Computed values

transition-state theory on optB88-vdW//r²SCAN+rVV10 run on amorphous SiO₂ with a methylated surface, used as a model of SiOCH, having 2.8 Si-CH₃ and 1.4 OH per square nanometer, reaction O-H* + Ru(acac)2(CO)2 → O-Ru(acac)(CO)2* + Hacac (Ru(acac)2(CO)2 = bis(acetylacetonato)dicarbonylruthenium) at a full inhibitor layer of acetic acid (bound by AcOH + OH* → C2H3O2* + H2O; 0.7 per nm²), lateral cell area 1.45 nm², under 10 Pa of gas (remark: not checked against measurements; from a constrained structure, not a true saddle; one patch of a glass that a learned potential made; the slab may have a lower form; the top may be a constrained point on the way into the layer; with estimated vibrations) finished: log10(k_−1/s⁻¹) for the reverse step at 250 °C = 8.2, log10 of the reactive sticking coefficient at 250 °C = -15.1
r²SCAN+rVV10 run on amorphous WO3 with 4.1 OH per nm² (a model of tungsten's native oxide), reaction Mo(PhEt)2 → C16H19Mo* + H* (by C-H scission; Mo(PhEt)2 = bis(ethylbenzene)molybdenum), 1.46 nm² cell (remark: this method missed its lab check on barriers; a lower path may exist; an electron probably moves on adsorption; one patch of a glass that a learned potential made; the adsorbed molecule is an ion) finished: reaction barrier from the adsorbed state = 3.68 eV
optB88-vdW//r²SCAN+rVV10 run on bare W(110) surface, reaction [C4H9S]* + HfI4 → I* + [C4H9S]HfI3 at a full inhibitor layer of butanethiol (bound by BuSH → C4H9S* + ½ H2; 6.1 per nm²), less one molecule per cell,, in-plane cell area 1.48 nm² (remark: not checked against measurements; the reference layer relaxed to a lower form) finished: final-state energy with products adsorbed, relative to reactants at infinite separation = 0.33 eV, reaction energy including product desorption, relative to the separated reactants = 1.15 eV
transition-state theory on optB88-vdW//r²SCAN+rVV10 run on Si(100)-(2×1), with one H on each dimer atom, carrying the product of Si-H* + Ru(EtCp)(dmpd) → Si-Ru(EtCp)* + Hdmpd, reaction Ru(EtCp)* + H2 → RuH* + EtCpH, lateral cell area 1.18 nm², under 10 Pa of gas (remark: not checked against measurements; the reference surface relaxed to a lower form; the saddle may be that of another motion) finished: activation energy for reaction out of the adsorbed state from the Arrhenius equation at 250 °C = 0.46 eV, log10[k(250 °C)/s⁻¹] for the adsorbed precursor state reacting = 6.7, log10 of the forward rate per site in s⁻¹ at 250 °C, ignoring the reverse reaction = 2.1
transition-state theory on optB88-vdW//r²SCAN+rVV10 run on Co native oxide surface model: wurtzite CoO(0001), 5.7 OH/nm², all bridging, reaction Ru(EtCp)2 → C14H17Ru* + H* (by C-H scission, and then H2O leaves to the gas; Ru(EtCp)2 = bis(ethylcyclopentadienyl)ruthenium) at a full inhibitor layer of 3-hexyne (bound by hexyne + H* → C6H11*; 2.8 per nm²), less one molecule per cell,, lateral cell area 1.40 nm², under 10 Pa of gas (remark: not checked against measurements; this method nearly closes the oxide's gap; with estimated vibrations) finished: log10 of the site-normalised net rate (s⁻¹) at 150 °C, parallel reactions not considered = -7.1, log10 of the site-normalised net rate (s⁻¹) at 250 °C, parallel reactions not considered = -5.3, log10 of the site-normalised net rate (s⁻¹) at 350 °C, parallel reactions not considered = -4.4
transition-state theory on rev-vdW-DF2//r²SCAN+rVV10 run on bare Co(0001), reaction [C5H14NSi]* + CoCp(CO)2 → C5H5* + [C5H14NSi]Co(CO)2* (CoCp(CO)2 = dicarbonyl(cyclopentadienyl)cobalt) at a full inhibitor layer of (dimethylamino)trimethylsilane (bound by SiMe3(NMe2) → SiC5H14N* + ½ H2; 2.0 per nm²), less one molecule per cell,, 1.47 nm² cell, gas at 10 Pa (remark: not checked against measurements; from a constrained structure, not a true saddle; with estimated vibrations) finished: log10 of the site-normalised net rate (s⁻¹) at 150 °C, parallel reactions not considered = -18.1, log10 of the site-normalised net rate (s⁻¹) at 250 °C, parallel reactions not considered = -12.1, log10 of the site-normalised net rate (s⁻¹) at 350 °C, parallel reactions not considered = -8.1
transition-state theory on optB88-vdW//r²SCAN+rVV10 run on amorphous HfO2 with 6.7 OH per nm², reaction O-H* + HfCl4 → O-HfCl3* + HCl at a full inhibitor layer of butyltrihydroxysilane (bound by Si(nBu)(OH)3 + OH* → SiC4H11O3* + H2O; 4.2 per nm²), less one molecule per cell,, 1.19 nm² cell, gas at 10 Pa (remark: not checked against measurements; from a constrained structure, not a true saddle; one patch of a glass that a learned potential made; the reference layer relaxed to a lower form; with estimated vibrations) finished: activation energy for reaction out of the adsorbed state from the Arrhenius equation at 250 °C = 1.33 eV, log10[k(250 °C)/s⁻¹] for the adsorbed precursor state reacting = -0.6, log10 of the reactive sticking coefficient at 250 °C = -2.2
RPBE//r²SCAN+rVV10 run on pristine TiN(100), reaction ZrCp(NMe2)3 → Zr(NMe2)3* + C5H5* (ZrCp(NMe2)3 = (cyclopentadienyl)tris(dimethylamido)zirconium), in-plane cell area 1.16 nm² (remark: not checked against measurements) finished: final-state energy with products adsorbed, relative to reactants at infinite separation = 1.37 eV
optB88-vdW//r²SCAN+rVV10 run on native oxide of molybdenum, modeled as amorphous MoO₃ with 4.1 OH per nm², reaction Ru(EtCp)(dmpd) → RuC14H20* (in which its Ru-C bond parts; Ru(EtCp)(dmpd) = (2,4-dimethylpentadienyl)(ethylcyclopentadienyl)ruthenium), in-plane cell area 1.46 nm² (remark: r2SCAN+rVV10 missed its lab check on barriers; a spin crossing wasn't calculated; an approximate top, which may be no true saddle; its electronic state is in doubt; one patch of a glass that a learned potential made; the path was followed in a higher electronic state) finished: energy of the transition state with respect to the separated reactants = -1.07 eV
optB88-vdW//r²SCAN+rVV10 run on CoSi₂(111) terminating in a Si-Co-Si sandwich layer, without adsorbates, tetrakis(dimethylamido)hafnium adsorbed on a full inhibitor layer of (dimethylamino)trimethylsilane (bound by SiMe3(NMe2) → SiC5H14N* + H*; 2.7 per nm²), less one molecule per cell,, in-plane cell area 1.10 nm² (remark: not checked against measurements) finished: adsorption energy for molecular (undissociated) adsorption, negative if favorable = -1.53 eV
transition-state theory on rev-vdW-DF2//r²SCAN+rVV10 run on bare Ru(0001) surface, tris(tert-butoxy)(hydroxy)silane adsorbed on a full inhibitor layer of butanethiol (bound by BuSH → C4H9S* + ½ H2; 5.7 per nm²), lateral cell area 1.57 nm², under 10 Pa of gas (remark: not checked against measurements; with estimated vibrations) finished: log10 of the equilibrium fractional coverage of the molecular (non-dissociated) precursor state at 250 °C, ignoring its reactions = -10.5
rev-vdW-DF2//r²SCAN+rVV10 run on bare WC(0001) with W termination, reaction Hf(NMe2)4 → C8H23HfN4* + H* (by C-H scission; Hf(NMe2)4 = tetrakis(dimethylamido)hafnium) at a full inhibitor layer of aniline (bound by aniline → C6H6N* + ½ H2; 3.4 per nm²), less one molecule per cell,, in-plane cell area 0.88 nm² (remark: not checked against measurements; the layer has a lower form) finished: energy of the transition state with respect to the separated reactants = -0.56 eV, shift of the transition-state energy by the inhibitor, inhibited less uninhibited surface, each at its best site = 2.45 eV, final-state energy with products adsorbed, relative to reactants at infinite separation = -1.06 eV